DFT results

At the DFT-r2SCAN level, an In atom (bonded to 5 O; 3.86 Å from the defect) at interstitial H (charge -1; as H on metal; nearest metals In at 1.9 Å, In at 2.0 Å, In at 2.8 Å, In at 3.3 Å and In at 3.6 Å) in In2O3 (amorphous) (remark: such values missed their lab check, which had only other elements; a learned potential made the glass; usually not the lowest form at this charge) shows a C_Q(¹¹⁵In) of 91 MHz and a quadrupole asymmetry parameter η of 0.62.
At the rev-vdW-DF2 on r2SCAN+rVV10 geometries level, single Ca atom on freestanding 1H-WSe2 monolayer with one Se vacancy in the top Se layer (remark: the same calculation in r2SCAN+rVV10 missed its lab check) shows a −ΔE_ads at the most stable site, relative to the free atom of 2.87 eV, an E_TS (through-sheet penetration, free atom = 0) of 3.07 eV, an energy at the most stable site relative to an adatom on the pristine sheet of -2.23 eV and an energy at the top of the pass-through path measured from the adatom state on the pristine monolayer of 3.72 eV.
According to DFT-HSE06, C on Ga's site with added H near the interface of Al2O3 on GaN(0001) (d = 1.3 Å into GaN, interface 1: Ga-polar GaN(0001)/Al2O3) (remark: one site in one model; the passivant doesn't stay bonded at the defect; its depth differs with its charge; not checked against measurements) has a binding energy with respect to free atomic hydrogen (positive if favorable) for a Fermi level at the GaN valence band edge of 4.91 eV and a H removal energy referenced to the free atom at E_F = (E_c + E_v)/2 of GaN (positive if bound) of 3.31 eV.
According to DFT-r2SCAN, an In vacancy with added 3 H near the interface of amorphous HfO2 on amorphous In2O3 (3.0 Å into the amorphous In2O3 from interface 1) (remark: one site in one model; the glass itself may hold the carrier; the same calculation in HSE06 missed its lab check) has a +2/0 CTL referenced to the VBM of amorphous In2O3 of 0.60 eV.
At the r2SCAN with half a core hole level, an O atom (neighbours Zn at 1.97 Å (which has 4 O), Zn at 1.98 Å (4 O), In at 2.06 Å (4 O), In at 2.35 Å (6 O)) in amorphous In-Zn mixed oxide with a molar In-to-Zn ratio of 2:1 (quenched, defect-free, sample ID 5, 1 eV broadening applied, energy calibrant: measured ZnO peak) (remark: not checked against measurements; a learned potential made the glass) shows an oxygen K-edge photoabsorption cross section at peak 1 of 3 of 1.08 Mb, an O K-edge XANES peak height (absolute cross section, 2nd of 3 peaks) of 0.80 Mb and an O K-edge XANES peak cross-section (peak 3 of 3) of 0.79 Mb.
At the DFT-r2SCAN level, Se-doped AlP (F-43m, 6.25% of P sites substituted, 1.5×10²¹ cm⁻³) (neutral dopants in a periodic supercell, undoped r2SCAN lattice parameters, without SOC) (remark: not checked against measurements) shows a dopant-induced shift of the lowest CBM sublevel of -0.269 eV, a spectral weight of the lowest level of the split conduction band edge of 33 %, a dopant-induced shift of the second-lowest CBM sublevel of 0.030 eV and an unfolded spectral weight of the second-lowest component of the split conduction band minimum of 67 %.
At the DFT-r2SCAN level, the Mg(B)-V(N) complex in boron nitride (F-43m, No. 216) (charge state +2) (remark: such values missed their lab check, which had only other elements) shows a B 1s binding-energy shift from the defect-free crystal in the initial-state approximation (average of 3 atoms 2.2 Å from the defect center) of 2.13 eV.
According to rev-vdW-DF2, the reaction AlBrI2* → AlBrI* + I* on Al-terminated D023-ZrAl3(110) (remark: this method missed its lab check; the saddle is mainly another motion than the bond's breaking) has a forward activation barrier from the adsorbed reactant of 0.01 eV and a transition-state energy relative to the gas-phase reactant of -2.56 eV.